* alpha-quartz SiO2, Pt substituting for Si (Pt_Si), charge 0, spin 1, about C2 symmetry, nucleus: O with 1 Si at 1.63 Å and 1 Pt at 1.89 Å, 1.89 Å from the atom with the most spin, mean of 2 alike: PBEsol on HSE06 geometries ¹⁷O hyperfine coupling (A_xx + A_yy + A_zz)/3 -5.17 MHz, ¹⁷O axial hyperfine parameter b with A∥ = a + 2b -17.3 MHz, ¹⁷O NQCC -5.85 MHz, ∫(ρ↑ − ρ↓) dV over the atom's Voronoi cell 0.232 electrons
* hafnon (HfSiO4), vacancy on the Hf sublattice (V_Hf), charge -3, spin 1/2, about Cs symmetry, nucleus: O with 1 Si at 1.61 Å and 2 Hf at 2.13 to 2.30 Å, 2.74 Å from the atom with the most spin, mean of 2 alike: DFT-HSE06 (remark: this charge is never the stable one) ¹⁷O hyperfine coupling (A_xx + A_yy + A_zz)/3 -1.02 MHz, ¹⁷O axial hyperfine parameter b with A∥ = a + 2b -4.18 MHz, ∫(ρ↑ − ρ↓) dV over the atom's Voronoi cell 0.021 electrons, local p-channel spin population (PAW-sphere projection) 0.019 electrons
* monoclinic HfO2 (P21/c), Au on Hf's site, charge -2, spin 1/2, about C1 symmetry, nucleus: O with 3 Hf at 2.08 to 2.22 Å and 1 Au at 2.09 Å, 2.09 Å from the atom with the most spin: DD-PBE0 on HSE06 geometries ¹⁷O hyperfine coupling (A_xx + A_yy + A_zz)/3 -47.9 MHz, ¹⁷O axial hyperfine parameter b with A∥ = a + 2b -12.6 MHz, ¹⁷O NQCC -2.58 MHz, ∫(ρ↑ − ρ↓) dV over the atom's Voronoi cell 0.074 electrons
* sapphire (Al2O3), C-H pair (C_Al–H_i), charge +1, spin 1/2, about C1 symmetry, nucleus: O with 1 C at 1.39 Å and 3 Al at 1.95 to 2.22 Å, 1.39 Å from the atom with the most spin: DD-PBE0 on HSE06 geometries (remark: this charge is never the stable one) ¹⁷O hyperfine coupling (A_xx + A_yy + A_zz)/3 -15.4 MHz, ¹⁷O axial hyperfine parameter b with A∥ = a + 2b -14.2 MHz, ¹⁷O NQCC -9.07 MHz, ∫(ρ↑ − ρ↓) dV over the atom's Voronoi cell 0.068 electrons
* InGaZnO4 (P2/m, No. 10), vacancy-H pair (V_Ga–H_i), Ga and Zn ordered in rows, charge -1, spin 1/2, about C1 symmetry, nucleus: O with 1 Ga at 1.89 Å and 1 Zn at 2.00 Å, with the most spin: PBEsol on HSE06 geometries (remark: this charge is never the stable one) ¹⁷O hyperfine coupling (A_xx + A_yy + A_zz)/3 -19.8 MHz, ¹⁷O axial hyperfine parameter b with A∥ = a + 2b -70.9 MHz, ¹⁷O NQCC -6.47 MHz, ∫(ρ↑ − ρ↓) dV over the atom's Voronoi cell 0.476 electrons
* β-Ga2O3 (C2/m, No. 12), N-N pair (N_O–N_O), charge -1, spin 1/2, on the O site with 3 Ga at a mean 1.87 Å and the O site with 3 Ga at a mean 1.87 Å, about C2h symmetry, nucleus: O with 3 Ga at 1.84 to 1.95 Å, 3.15 Å from the atom with the most spin, mean of 2 alike: PBEsol on HSE06 geometries (remark: this charge is never the stable one) ¹⁷O hyperfine coupling (A_xx + A_yy + A_zz)/3 -1.76 MHz, ¹⁷O axial hyperfine parameter b with A∥ = a + 2b -1.93 MHz, ¹⁷O NQCC 6.51 MHz, ∫(ρ↑ − ρ↓) dV over the atom's Voronoi cell 0.013 electrons
* hexagonal La2O3 (P-3m1), interstitial H next to interstitial H, charge -1, spin 1/2, about C2 symmetry, nucleus: O with 4 La at 2.30 to 2.43 Å and 2 H at 2.46 to 2.55 Å, 2.46 Å from the atom with the most spin, mean of 2 alike: DD-PBE0 on HSE06 geometries (remark: this charge is never the stable one) ¹⁷O hyperfine coupling (A_xx + A_yy + A_zz)/3 -11.9 MHz, ¹⁷O axial hyperfine parameter b with A∥ = a + 2b -9.25 MHz, ¹⁷O NQCC 1.39 MHz, ∫(ρ↑ − ρ↓) dV over the atom's Voronoi cell 0.052 electrons
* ordered Hf0.5Zr0.5O2 (Pc, No. 7), C substituting for O (C_O), polar orthorhombic phase, Hf and Zr in alternate (001) planes, charge +1, spin 1/2, on the O site with 2 Hf and 2 Zr at a mean 2.19 Å, about C1 symmetry, nucleus: O with 1 C at 1.43 Å, 2 Zr at 2.14 to 2.17 Å and 2 Hf at 2.72 to 2.75 Å, 1.43 Å from the atom with the most spin: r²SCAN on HSE06 geometries (remark: this charge is never the stable one; in a test radical the isotropic part was over 25% off the all-electron value) ¹⁷O hyperfine coupling (A_xx + A_yy + A_zz)/3 -22.9 MHz, ¹⁷O axial hyperfine parameter b with A∥ = a + 2b -18.0 MHz
* wurtzite ZnO (P63mc, No. 186), Ga-vacancy pair (Ga_Zn–V_Zn), charge +1, spin 1, about Cs symmetry, nucleus: O with 3 Zn at 2.00 to 2.01 Å, with the most spin, mean of 2 alike: DFT-HSE06 ¹⁷O hyperfine coupling (A_xx + A_yy + A_zz)/3 -27.1 MHz, ¹⁷O axial hyperfine parameter b with A∥ = a + 2b -63.1 MHz, ¹⁷O NQCC -13.4 MHz, quadrupole asymmetry parameter 0.01, ∫(ρ↑ − ρ↓) dV over the atom's Voronoi cell 0.864 electrons, s contribution to the site's PAW-sphere spin magnetisation 0.013 electrons
* sinoite (Si2N2O), O-vacancy pair (O_N–V_N), charge -1, spin 1/2, about C1 symmetry, nucleus: O with 2 Si at 1.63 to 1.65 Å, part of the defect, 2.59 Å from the atom with the most spin: DD-PBE0 on HSE06 geometries ¹⁷O hyperfine coupling (A_xx + A_yy + A_zz)/3 -28.2 MHz, ¹⁷O axial hyperfine parameter b with A∥ = a + 2b -1.75 MHz, ¹⁷O NQCC -5.14 MHz, ∫(ρ↑ − ρ↓) dV over the atom's Voronoi cell 0.025 electrons
* α-quartz GeO2, vacancy on the Ge sublattice (V_Ge), charge -3, spin 1/2, about C1 symmetry, nucleus: O with 2 Ge at 1.74 to 1.75 Å, 2.95 Å from the atom with the most spin: DFT-HSE06 (remark: this charge is never the stable one) ¹⁷O hyperfine coupling (A_xx + A_yy + A_zz)/3 -7.19 MHz, ¹⁷O axial hyperfine parameter b with A∥ = a + 2b -2.07 MHz, ¹⁷O NQCC -7.49 MHz, quadrupole asymmetry parameter 0.63, ∫(ρ↑ − ρ↓) dV over the atom's Voronoi cell 0.011 electrons, s contribution to the site's PAW-sphere spin magnetisation 0.001 electrons
* MgO (Fm-3m, No. 225), N-vacancy pair (N_O–V_Mg), charge -2, spin 1/2, about C4v symmetry, nucleus: O with 6 Mg at 2.09 to 2.18 Å, 2.96 Å from the atom with the most spin, mean of 4 alike: r²SCAN on HSE06 geometries (remark: in a test radical the isotropic part was over 25% off the all-electron value) ¹⁷O hyperfine coupling (A_xx + A_yy + A_zz)/3 -5.77 MHz, ¹⁷O axial hyperfine parameter b with A∥ = a + 2b -2.96 MHz
* monoclinic ZrO2 (P21/c, No. 14), C-vacancy pair (C_O–V_O), charge +1, spin 1/2, on the O site with 4 Zr at a mean 2.21 Å and the O site with 3 Zr at a mean 2.09 Å, about C1 symmetry, nucleus: O with 3 Zr at 2.03 to 2.19 Å, 3.05 Å from the atom with the most spin: r²SCAN on HSE06 geometries (remark: this charge is never the stable one; in a test radical the isotropic part was over 25% off the all-electron value) ¹⁷O hyperfine coupling (A_xx + A_yy + A_zz)/3 -5.92 MHz, ¹⁷O axial hyperfine parameter b with A∥ = a + 2b -4.24 MHz
* rutile TiO2 (P42/mnm, No. 136), vacancy on the Ti sublattice (V_Ti), charge 0, spin 1, about C1 symmetry, nucleus: O with 2 Ti at 1.80 Å, 2.49 Å from the atom with the most spin: DD-PBE0 on HSE06 geometries (remark: the state is in doubt) ¹⁷O hyperfine coupling (A_xx + A_yy + A_zz)/3 -0.87 MHz, ¹⁷O axial hyperfine parameter b with A∥ = a + 2b -1.44 MHz, ¹⁷O NQCC -0.94 MHz, ∫(ρ↑ − ρ↓) dV over the atom's Voronoi cell 0.015 electrons